Calculated properties

crystal, space group, case, method, remark, result
orthorhombic Ge3O4, Pbam, -, MS-PBEl, -, energy of formation -1.2 eV per atom
cubic ZrAu7, Fm-3m, -, hybrid DFT (HSE06), -, energy of formation -0.1 eV per atom
triclinic ordered MgAs0.5P3.5, P1, uniaxial strain ε = -1% along [001], hybrid DFT (HSE06), -, "computed smallest direct gap 1.217 eV; energy relative to the unstrained cell 0.764 meV/atom; uniaxial stress, positive in tension -1.205 GPa"
hexagonal W3Co2Al3, P-62m, biaxially strained by -1.2% in the (11-20) plane, DFT (r2SCAN), -, lattice constant a 6.926 Å; lattice constant c 2.687 Å; density 11.00 g/cm³; mean distance to the nearest neighbour 2.575 Å; shortest distance from Co to its first shell of neighbours 2.542 Å; longest distance from Co to its first shell of neighbours 2.748 Å
monoclinic Y2CoFeCSi2, Cm, -, DFT (r2SCAN), -, energy of formation -0.7 eV per atom
monoclinic Mn3FePd4, P2/m, biaxially strained by -1% in the (001) plane, PBEsol+DMFT, -, largest lasting moment of a d shell in the paramagnet 3.913 μB; largest instantaneous moment of a d shell 4.007 μB
CoPd2, Immm, -, PBEsol+DMFT, -, largest lasting moment of a d shell in the paramagnet 1.863 μB; largest instantaneous moment of a d shell 1.986 μB
CoRh3Bi4P4, P1, -3% biaxial strain in the (100) plane, DFT (PBEsol), -, volume 18 Å³ per atom
tetragonal LuBiAl2O6, P4/mmm, -, DFT (PBEsol), doubtful, hole mass (harmonic mean over directions) 1.002 m_e
cubic HfB12, Fm-3m, -, DFT (r2SCAN), -, volume 8 Å³ per atom
orthorhombic Sc3Mn2PtGe3, Amm2, ferromagnetic, vdW-DF2, -, net moment 0.5 μB per atom
orthorhombic Rb2MgPo2, Ibam, -, PET-MAD-S 1.6 (machine-learned potential), without LO-TO splitting, top optical phonon 283 cm⁻¹
hexagonal V5Ni, P6_3/mmc, [1-100]–[0001] shear strain: +5.4%, DFT (r2SCAN), -, density of states within about 0.4 eV of the Fermi level 1.129 states/eV per atom; energy relative to the unstrained cell 8.519 meV/atom; shear stress 3.890 GPa
orthorhombic Zr2CoPd3Ge3, Amm2, -, SOGGA, -, density of states within about 0.2 eV of the Fermi level 0.642 states/eV per atom
trigonal Cd2Zn4SeTe5, P3m1, -, DFT (r2SCAN), -, lowest optical phonon at the zone centre (negative if imaginary) 20.18 cm⁻¹
tetragonal MnCu4S5, I-4, biaxially strained by -1% in the (001) plane, DFT (PBEsol), -, strain normal to the (001) plane 1.446 %
monoclinic SnBi4S7, Cm, -, DFT (PBEsol), -, mean electron mass 0.24 electron masses
tetragonal Sr4Zr3O10, I4/mmm, "+2% strain along [110], no Poisson relaxation", DFT (r2SCAN), -, "energy relative to the unstrained cell 4.260 meV/atom; uniaxial stress, positive in tension 4.850 GPa"
tetragonal Zn2VSe4, I-4, biaxially strained by +2.4% in the (001) plane, DFT (PBEsol), -, volume 24 Å³ per atom
rhombohedral Sc2NiGaO6, R3, fixed Sc2NiAlO6 cell, optB88-vdW, -, net moment 0.1 μB per atom
trigonal W2TaSe4Te2, P3m1, fixed W2VSe4Te2 cell, DFT-LDA, -, density of states within about 0.2 eV of the Fermi level 0.542 states/eV per atom
MgSc5Mn3Ni3, Imm2, -, DFT (r2SCAN), doubtful: it includes the strain energy of another functional's geometry, energy of formation -0.1 eV per atom
cubic MgZr3P, Pm-3m, -, DFT (r2SCAN), -, Poisson's ratio (Hill average) 0.264; longitudinal speed of sound in a polycrystal 6.110 km/s; transverse speed of sound in a polycrystal 3.462 km/s; elastic Debye temperature 399.4 K
rhombohedral ordered AlAs0.75Sb0.25, R3m, uniaxial strain ε = -2% along [0001], HSEsol, -, computed band gap 1.2 eV
wurtzite InAs, -, "+1.6% (10-10) biaxial strain, out-of-plane dimension fixed", DFT (r2SCAN), -, "energy relative to the unstrained cell 5.723 meV/atom; mean in-plane stress, positive in tension 1.966 GPa"
WMoPAs3, Cm, -, hybrid DFT (HSE06), -, density of states within about 0.2 eV of the Fermi level 0.153 states/eV per atom
monoclinic Nb3CoBi, P2_1/m, -, PET-OMat-S (machine-learned potential), -, lowest optical phonon at the zone centre (negative if imaginary) 72.58 cm⁻¹
hexagonal ordered La2In0.5Ga0.5N, P-6m2, -, DFT-LDA, -, volume 23 Å³ per atom
ZnCoTe2, P-4m2, -, r²SCAN+rVV10, -, shear modulus (Hill average) 13.27 GPa; Young's modulus (Hill average) 33.10 GPa; highest zone-centre vibration of the computed cell 225.5 cm⁻¹; largest spin moment on one atom 2.184 μB; Poisson's ratio (Hill average) 0.247
monoclinic Cd2SnSe3S, Cm, "+3.6% strain along [001], no Poisson relaxation", hybrid DFT (HSE06), -, mean electron mass 0.20 electron masses
Pd5Ag2Se, I4mm, -, DFT (PBEsol), -, volume 16 Å³ per atom
Y5PAs4, Immm, +2.4% biaxial strain in the (001) plane, DFT (r2SCAN), -, "density of states within about 0.2 eV of the Fermi level 0.070 states/eV per atom; energy relative to the unstrained cell 14.62 meV/atom; mean in-plane stress, positive in tension 3.912 GPa"